[HSE06] Na2HgSnS2Te2 [Fmm2], +1% uniaxial strain along [001]: first-shell Na bond distance (max.) = 2.741 Å
[r2SCAN] Na2NiO2 [Immm], -1% isotropic strain within the (100) plane: first-shell Na bond distance (max.) = 2.282 Å, lattice strain perpendicular to the (100) planes = 0.280 %
[r2SCAN] Na5AgAs2S8 [Pm], uniaxial strain ε = +1.5% along [010]: first-shell Na bond distance (max.) = 2.811 Å
[PBEsol] NaHg [Cmcm]: first-shell Na bond distance (max.) = 3.752 Å